Computed values

[r²SCAN] Sr2CaNAs (Imma), C substituting for As, 1 in 6: lattice constant a = 7.206 Å, lattice constant b = 9.400 Å, lattice constant c = 7.148 Å, mean distance from the doped site to its 11 nearest neighbours = 3.408 Å, change in volume per atom = -1.548 %
[GGA-PBEsol] Mn5Co6Ge (Immm): density of states within about 0.4 eV of the Fermi level = 0.655 states/eV per atom, spin polarisation near the Fermi level = 77.39 %, largest spin moment on one atom = 2.788 μB
[HSE] O2Si (Cmc21, No. 36), S replacing O (SO) (site 5 of 5), with 3.12% sulfur: lattice constant a = 8.563 Å, lattice constant b = 10.34 Å, lattice constant c = 8.829 Å, mean distance from the doped site to its 2 nearest neighbours = 2.112 Å, change in volume per atom = -0.739 %
[r²SCAN+D3(BJ)] AgSe2NbO7 (Cmcm), Te substituting for Se, 1 in 8: lattice constant a = 10.70 Å, lattice constant b = 7.832 Å, lattice constant c = 7.303 Å, mean distance from the doped site to its 3 nearest neighbours = 1.897 Å, change in volume per atom = 0.509 %
[GGA-PBEsol] TaPt7 (C2/m), neutral O interstitial, 32-atom cell: density of states within about 0.4 eV of the Fermi level = 0.767 states/eV per atom
[r²SCAN] beta-Cl3CrRb (110) surface (C2/m, No. 12), 12.0-Å-thick slab (remark: not the ground state): ionization potential = 3.77 eV
[rMS-RPBEl] AlCoCu (F-43m, No. 216), Zn replacing Cu (ZnCu), 1 in every 8 substituted (remark: doubtful: it includes the strain energy of another functional's geometry): substitution energy = -0.69 eV
[r²SCAN] Fe4GaGe3 (R3, No. 146): density of states within about 0.4 eV of the Fermi level = 0.561 states/eV per atom, spin polarisation near the Fermi level = -37.43 %, largest spin moment on one atom = 2.227 μB
[HSE] Ba3Ga3O14Si2Ta (P321, No. 150): theoretical widest gap near the Fermi level = 5.625 eV, theoretical gap between filled and empty levels = 5.625 eV
[GGA-PBEsol] Cl3FRb2V (100) surface (Immm, No. 71), 10.5-Å-thick slab (remark: not the ground state): net magnetic moment = 0.43 μB per atom
[r²SCAN] BN2Sc (11-20) surface (P3m1, No. 156), 4.6-Å-thick slab: ionization potential = 3.28 eV
[r²SCAN] delafossite AgInO2, vanadium replacing In, 1 in every 7 substituted: net spin moment of the cell = 1.948 μB, largest spin moment on one atom = 1.609 μB